Cu6AuO8 (Immm) by r2SCAN => formation energy from the elements -0.63 eV per atom
Ni₈P₈H (P1, No. 1), spin polarisation off by r2SCAN => formation energy from the elements -0.38 eV per atom
Zr₂NbTe₃ (P6̄2m, No. 189) by r²SCAN+rVV10 => formation energy from the elements -0.77 eV per atom
WC-type HfS (P-6m2) by r2SCAN => formation energy from the elements -1.69 eV per atom